Simulation summary

CuPt-ordered In0.5Ga0.5P in No. 160, +3% biaxial strain in (0001), no Poisson relaxation; LDA; conduction-band effective mass: 0.06 m_0; vs experiment: In0.5Ga0.5P (partially ordered, R3m): electron mass 0.08 m_e (film, from linear shift of interface free-electron to acceptor line in GaAs/In0.5Ga0.5P heterostructure, magneto-photoluminescence)
AsRuSb in No. 31; mBJ (remark: doubtful: the gap is so narrow that the bands may be inverted); conduction-band effective mass: 0.77 m_0
cubic BaCl2 in Fm-3m, -1.5% uniaxial strain along [001]; r²SCAN; conduction-band effective mass: 0.41 m_0
Al5InSb6 in No. 25; GGA-PBEsol (remark: doubtful); conduction-band effective mass: 0.15 m_0
TiO2 in P42/nmc, on the lattice of HfO2; optB88-vdW; conduction-band effective mass: 0.73 m_0; vs experiment: unstrained TiO2 (anatase, I41/amd): electron mass 1 m_e (single crystal)
Ba3HfO9Sn2 in No. 65; GGA-PBE; conduction-band effective mass: 0.29 m_0
Cd2Mg3S3Se2 in No. 160; r²SCAN; conduction-band effective mass: 0.21 m_0
AlF6LiZn in No. 163; GGA-PBE; conduction-band effective mass: 0.58 m_0
strontium aluminum niobate in No. 123, -2% equibiaxial strain in (100); LDA; conduction-band effective mass: 0.39 m_0
CaHf2O6Sr in No. 121; optB88-vdW; conduction-band effective mass: 0.86 m_0
LuAP in No. 161, fixed InAlO3 cell; GGA-PBE; conduction-band effective mass: 0.37 m_0
ordered MoS0.25Se1.75 in No. 6, +1.5% equibiaxial strain in (001); LDA; conduction-band effective mass: 0.68 m_0
ordered Hf0.5Zr0.5O2 in No. 123, at 8 GPa; GGA-PBE; conduction-band effective mass: 0.84 m_0
MgInAlO4 in R3m; r²SCAN; conduction-band effective mass: 0.33 m_0
AuKS5 in No. 72, +1.2% shear deformation between [010] and [001]; GGA-PBEsol (remark: doubtful: the differences between the cells may be largely numerical noise or rounding); conduction-band effective mass: 0.85 m_0
LiBiO3 in R-3; r²SCAN; conduction-band effective mass: 0.39 m_0
MgS3SeZn3 in No. 160, uniaxially strained by +1.5% along [1-100]; GGA-PBEsol; conduction-band effective mass: 0.16 m_0
cubic yttria in No. 206; r²SCAN; conduction-band effective mass: 0.56 m_0
BrClCr2Na6O8 in No. 99; LDA; conduction-band effective mass: 2.37 m_0
In2GeSiO7 in Cm; GGA-PBEsol; conduction-band effective mass: 0.30 m_0
SnSi5C6 in P3m1; GFN1-xTB (tight binding); conduction-band effective mass: 0.74 m_0
Al2O6SiZn in No. 164, at 4.5 GPa; LDA; conduction-band effective mass: 0.45 m_0
ordered CdSe0.5S0.5 in No. 31, +1% equibiaxial strain in (001); GGA-PBE; conduction-band effective mass: 0.08 m_0
silicon carbide in No. 186, +1.6% biaxial strain in (0001), no Poisson relaxation; GGA-PBE; conduction-band effective mass: 0.41 m_0; vs experiment: unstrained SiC (α, wurtzite, P63mc): electron mass 0.6 m_e
ScGa3N4 in Pm; mBJ; conduction-band effective mass: 0.29 m_0
BF10PSr in No. 189; GGA-PBE; conduction-band effective mass: 0.71 m_0
BiCl2CuSe in No. 63; r2SCAN+D3(BJ); conduction-band effective mass: 0.40 m_0
indium monosulfide, two-dimensional crystal, -0.8% in-plane uniaxial strain perpendicular to the shortest lattice vector; PBEsol+D3(BJ); conduction-band effective mass: 0.24 m_0
Na2H3CO4F in No. 11, -2% equibiaxial strain in (010); PBE+D3(BJ); conduction-band effective mass: 0.60 m_0
LuO7Si2Y in No. 5, uniaxially strained by +1.6% along [001]; GGA-PBE; conduction-band effective mass: 0.49 m_0
ZrI4 in P2/c; GLLB-SC (remark: doubtful); conduction-band effective mass: 1.86 m_0
RbNaLi2O2 in Pmn21; GGA-PBEsol; conduction-band effective mass: 0.45 m_0